DFT results

Calculations on an O atom (bonded to 4 In at 2.09 to 2.28 Å) in am-In2O3 (no defects, quench #4) with r2SCAN (remark: such values missed their lab check; a learned potential made the glass) yield a ¹⁷O quadrupole coupling constant (C_Q) of -0.55 MHz and a quadrupolar asymmetry of 0.46. Calculations on an O atom (bonded to 1 In and 3 Zn; 2.70 Å from the defect) at an O vacancy holding one H (charge -1; as H on metal; the missing O was bonded to 2 Ga and 1 Zn; nearest metals Ga at 1.9 Å, Zn at 2.1 Å, Ga at 2.7 Å, Ga at 3.1 Å and Zn at 3.4 Å) in am-InGaZnO4 with LAK on r2SCAN geometries (remark: such values missed their lab check; a learned potential made the glass; it may ionize in a larger cell; metals trap two of the electrons, and in HSE06 such forms are almost never as stable as charge +1) yield a ¹⁷O quadrupole coupling constant (C_Q) of -2.41 MHz. Calculations on an O atom (bonded to 1 Ga and 2 Zn; 1.92 Å from the defect) at an O vacancy (charge +2; the missing O was bonded to 1 Ga and 3 Zn; nearest metals Zn at 2.1 Å, Zn at 2.4 Å, Ga at 2.5 Å, Ga at 2.9 Å and Zn at 3.2 Å) in amorphous In-Ga-Zn oxide (In:Ga:Zn = 1:3:6) with HSE06 on r2SCAN geometries (remark: such values missed their lab check; a learned potential made the glass; the structure isn't a minimum in HSE06; includes a lasting rearrangement of the glass) yield a ¹⁷O quadrupole coupling constant (C_Q) of 5.28 MHz. With LAK on r2SCAN geometries, we obtain for an O atom (bonded to 3 In and 1 Zn at 2.10 to 2.34 Å) in non-crystalline In–Ga–Zn oxide with [In]:[Ga]:[Zn] = 4:2:3 (no defects, quench #2) (remark: such values missed their lab check; a learned potential made the glass) a ¹⁷O quadrupole coupling constant (C_Q) of 4.34 MHz. With LAK on r2SCAN geometries, we obtain for an O atom (bonded to 2 In, 1 Ga and 1 Zn; 3.04 Å from the defect) at an O vacancy holding two H (charge +2; as one H on metal and a hydroxyl; the missing O was bonded to 2 In, 1 Ga and 1 Zn; nearest metals In at 1.6 Å, Ga at 2.4 Å, In at 2.5 Å, Zn at 2.8 Å and In at 3.7 Å) in non-crystalline In–Ga–Zn oxide with [In]:[Ga]:[Zn] = 4:1:1 (remark: such values missed their lab check; a learned potential made the glass; the sign means little, as η is near 1) a ¹⁷O quadrupole coupling constant (C_Q) of -1.89 MHz. With LAK on r2SCAN geometries, we obtain for an O atom (bonded to 2 In and 1 Zn; 3.57 Å from the defect) at interstitial H (charge +1; as a hydroxyl; nearest metals Zn at 2.4 Å, Zn at 2.5 Å, In at 2.8 Å, Ga at 3.0 Å and In at 3.1 Å) in non-crystalline In–Ga–Zn oxide with [In]:[Ga]:[Zn] = 2:1:2 (remark: such values missed their lab check; a learned potential made the glass) a ¹⁷O quadrupole coupling constant (C_Q) of -5.53 MHz. With r2SCAN, we obtain for an O atom (bonded to 1 In and 3 Zn at 1.84 to 2.21 Å) in amorphous In-Ga-Zn oxide (In:Ga:Zn = 1:1:2) (defect-free, quenched sample 1) (remark: such values missed their lab check; a learned potential made the glass) a ¹⁷O quadrupole coupling constant (C_Q) of 2.63 MHz and a quadrupolar asymmetry of 0.82. Calculations on an O atom (bonded to 2 In and 1 Zn at 1.95 to 2.10 Å) in non-crystalline In–Ga–Zn oxide with [In]:[Ga]:[Zn] = 1:1:4 (no defects, quench #2) with HSE06 on r2SCAN geometries (remark: such values missed their lab check; a learned potential made the glass) yield a ¹⁷O quadrupole coupling constant (C_Q) of 4.30 MHz. Calculations on an O atom (neighbours Zn at 1.94 Å (which has 4 O), Zn at 1.94 Å (3 O), Zn at 1.99 Å (4 O), In at 2.13 Å (5 O); 3.09 Å from the defect) at an O vacancy holding one H (charge -1; as H on metal; the missing O was bonded to 1 In and 3 Zn; nearest metals Zn at 1.5 Å, Zn at 1.8 Å, In at 2.0 Å, Zn at 2.5 Å and Zn at 3.1 Å) in a-InZnO (In:Zn = 1:3) with r2SCAN (remark: such values missed their lab check; a learned potential made the glass; it may ionize in a larger cell; metals trap two of the electrons, and in HSE06 such forms are almost never as stable as charge +1) yield a ¹⁷O quadrupole coupling constant (C_Q) of -1.82 MHz and a quadrupolar asymmetry of 0.43. Calculations on an O atom (bonded to 3 Ga; 2.32 Å from the defect) at an O vacancy holding one H (charge +1; as H on metal; the missing O was bonded to 3 Ga; nearest metals Ga at 1.7 Å, Ga at 1.8 Å, Ga at 2.4 Å, Ga at 3.0 Å and Ga at 3.1 Å) in am-Ga2O3 with HSE06 on r2SCAN geometries (remark: such values missed their lab check; a learned potential made the glass; includes a lasting rearrangement of the glass) yield a ¹⁷O quadrupole coupling constant (C_Q) of 4.49 MHz. Calculations on an O atom (bonded to 3 In and 1 Zn; 3.23 Å from the defect) at an O vacancy holding one H (charge -1; as H on metal; the missing O was bonded to 1 In and 2 Ga; nearest metals Ga at 1.8 Å, In at 2.1 Å, Ga at 2.7 Å, In at 3.2 Å and Zn at 3.3 Å) in non-crystalline In–Ga–Zn oxide with [In]:[Ga]:[Zn] = 2:1:1 with r2SCAN (remark: such values missed their lab check; a learned potential made the glass; it may ionize in a larger cell; metals trap two of the electrons, and in HSE06 such forms are almost never as stable as charge +1; includes a lasting rearrangement of the glass) yield a ¹⁷O quadrupole coupling constant (C_Q) of 2.41 MHz and a quadrupolar asymmetry of 0.59. Calculations on an O atom (bonded to 3 In and 1 Zn; 2.60 Å from the defect) at an O vacancy holding one H (charge +1; as H on metal; the missing O was bonded to 3 In and 1 Zn; nearest metals Zn at 1.6 Å, In at 2.1 Å, In at 2.6 Å, Zn at 3.0 Å and In at 3.0 Å) in non-crystalline In–Ga–Zn oxide with [In]:[Ga]:[Zn] = 5:1:3 with HSE06 on r2SCAN geometries (remark: such values missed their lab check; a learned potential made the glass) yield a ¹⁷O quadrupole coupling constant (C_Q) of 2.35 MHz. Calculations on an O atom (bonded to 2 In, 1 Ga and 1 Zn at 1.88 to 2.49 Å) in amorphous In-Ga-Zn oxide (In:Ga:Zn = 1:2:1) (defect-free, quenched sample 2) with r2SCAN (remark: such values missed their lab check; a learned potential made the glass) yield a ¹⁷O quadrupole coupling constant (C_Q) of -3.84 MHz and a quadrupolar asymmetry of 0.75. With LAK on r2SCAN geometries, we obtain for an O atom (bonded to 2 In and 1 Ga; to 2 In, 1 Ga and 1 Zn without the defect; 3.13 Å from the defect) at an O vacancy (charge +2; the missing O was bonded to 3 In; nearest metals In at 2.4 Å, In at 2.6 Å, In at 2.9 Å, In at 2.9 Å and Zn at 3.2 Å) in amorphous In-Ga-Zn oxide (In:Ga:Zn = 10:1:1) (remark: such values missed their lab check; a learned potential made the glass; the sign means little, as η is near 1) a ¹⁷O quadrupole coupling constant (C_Q) of 4.23 MHz. With HSE06 on r2SCAN geometries, we obtain for an O atom (bonded to 3 In and 1 Ga at 1.82 to 2.46 Å) in a-InGaO (In:Ga = 2:1) (no defects, quench #1) (remark: such values missed their lab check; a learned potential made the glass) a ¹⁷O quadrupole coupling constant (C_Q) of 3.02 MHz. With LAK on r2SCAN geometries, we obtain for an O atom (bonded to 2 In and 1 Ga at 1.81 to 2.18 Å) in amorphous In-Ga oxide (In:Ga = 3:1) (defect-free, quenched sample 1) (remark: such values missed their lab check; a learned potential made the glass; the sign means little, as η is near 1) a ¹⁷O quadrupole coupling constant (C_Q) of -4.24 MHz. With LAK on r2SCAN geometries, we obtain for an O atom (bonded to 4 In; 3.83 Å from the defect) at interstitial H (charge -1; as H on metal; nearest metals In at 1.7 Å, Ga at 2.9 Å, In at 3.0 Å, In at 3.4 Å and In at 3.4 Å) in amorphous In-Ga-Zn oxide (In:Ga:Zn = 3:1:2) (remark: such values missed their lab check; a learned potential made the glass; usually not the lowest form at this charge) a ¹⁷O quadrupole coupling constant (C_Q) of 2.37 MHz. With HSE06 on r2SCAN geometries, we obtain for an O atom (bonded to 2 In and 1 Zn; 2.71 Å from the defect) at an O vacancy (charge 0; the missing O was bonded to 3 In and 1 Ga; nearest metals Ga at 1.7 Å, In at 2.2 Å, In at 2.5 Å, In at 2.6 Å and Zn at 3.1 Å) in non-crystalline In–Ga–Zn oxide with [In]:[Ga]:[Zn] = 1:3:2 (remark: such values missed their lab check; a learned potential made the glass) a ¹⁷O quadrupole coupling constant (C_Q) of 5.62 MHz. Calculations on an O atom (neighbours Zn at 1.94 Å (which has 4 O), Zn at 2.10 Å (5 O), In at 2.13 Å (4 O), In at 2.18 Å (5 O); 2.85 Å from the defect) at interstitial H (charge -1; as H on metal; nearest metals In at 1.9 Å, Zn at 1.9 Å, Zn at 3.0 Å, In at 3.1 Å and In at 3.3 Å) in amorphous In-Ga-Zn oxide (In:Ga:Zn = 5:1:6) with LAK on r2SCAN geometries (remark: such values missed their lab check; a learned potential made the glass; usually not the lowest form at this charge) yield a ¹⁷O quadrupole coupling constant (C_Q) of 2.25 MHz and a quadrupolar asymmetry of 0.13.